Calculated properties

r2SCAN meta-GGA run on crystalline InGaZnO4 (R3m) containing 7.7×10²⁰ cm⁻³ of substitutional Ce on 6.25% of the Ga positions, ordered host with separate Ga and Zn layers, neutral dopant array, undoped-host lattice parameters from r2SCAN, site point group 3m (remark: not checked against measurements) finished: average Ce nearest-neighbor distance = 2.198 angstrom, smallest first-neighbour distance around cerium = 2.184 angstrom, max. Ce NN distance = 2.220 angstrom, Ce offset from the regular lattice position = 0.08 angstrom, magnetic moment per impurity atom = 0.71 μ_B, mean nearest-neighbour distance at the substitution site in the pristine host = 1.932 angstrom
r2SCAN meta-GGA run on cerium-doped Zn2SnO4 (P4122) with Ce substituting on 3.12% of Zn sites (7.7×10²⁰ cm⁻³), ordered neutral dopant array, site with 4 oxygen neighbours, undoped r2SCAN cell, site symmetry 2 (remark: not checked against measurements; the relaxation didn't fully converge) finished: average Ce nearest-neighbor distance = 2.203 angstrom, smallest first-neighbour distance around cerium = 2.183 angstrom, max. Ce NN distance = 2.223 angstrom, Ce offset from the regular lattice position = 0.04 angstrom, magnetic moment per impurity atom = 0.95 μ_B, mean nearest-neighbour distance at the substitution site in the pristine host = 1.994 angstrom